When an O vacancy close to the SiO₂/GaN interface for the two polar orientations of GaN (3.0 Å into the amorphous SiO2 from interface 1, the Ga face, (0001), of GaN against SiO2, total charge 0, reaction: Si-Si + H2 → Si-H + H-Si) is calculated with HSE06 (remark: one path at one site in one model; may include a change elsewhere in the stack; not checked against measurements), the forward energy barrier is 2.64 eV, the activation energy for the reverse reaction, E_a,r is 2.73 eV and the reaction energy is -0.09 eV. We ran HISS on the •Si≡N3 defect near the interface of Si₃N₄ on polar-face GaN (1.0 Å into the amorphous Si3N4 from interface 2, the N face, (000-1), of GaN against Si3N4, total charge 0, reaction: Si-H + H2O → Si-OH + H2) (remark: one path at one site in one model; not checked against measurements) and found that its forward energy barrier is 2.04 eV, its activation energy for the reverse reaction, E_a,r is 1.68 eV and its reaction energy is 0.36 eV. When a Ge dangling bond (backed by three Ge) near the interface of GeO2 on Ge(001) (1.5 Å into the Ge from interface 2, total charge 0, reaction: Ge• + H2 → Ge-H + H) is calculated with r²SCAN+rVV10 (remark: one path at one site in one model; the released atom ends up bonded, not free; not checked against measurements), the forward energy barrier is 1.31 eV. We ran HISS on a near-interface Si dangling bond with two C and one N back-bonds at nitrided SiO2 on 4H-SiC(11-20) (0.6 Å into the 4H-SiC from interface 2, total charge 0, reaction: Si• + H2 → Si-H + H) (remark: one path at one site in one model; a doubtful saddle; no saddle lies above both ends; the same calculation in HSE06 missed its lab check) and found that its forward energy barrier is 0.43 eV.